Simulation summary

In-Ga-O in the amorphous phase (In:Ga at. ratio 1:2), O atom (bonded to 2 In and 1 Ga at 1.83 to 2.26 Å), non-defective cell, melt-quench realization 4; LAK on r²SCAN geometries (remark: such values missed their lab check; a learned potential made the glass); nuclear quadrupole coupling constant C_Q of ¹⁷O 5.91 MHz
H-terminated Si(111) with 5.2 H per nm² replaced by Cl, one impact of a neutral 25 eV Ar atom, normal incidence at 0 K, aimed 0.1 Å off the highest Si, the path missing an H 1.5 Å above the top by 0.10 Å and a top-level Si by 0.10 Å; r²SCAN molecular dynamics (remark: one trajectory, not a mean); Ar projectile depth at deepest penetration (from the topmost host atom, positive downward) 0.08 Å; nearest approach of the impinging particle to any chlorine atom 3.17 Å; nearest approach of the impinging particle to any hydrogen atom 1.26 Å; nearest approach of the impinging particle to any silicon atom 1.94 Å; maximum recoil energy of any Si target atom 6.98 eV; maximum recoil energy of any Cl target atom 0.18 eV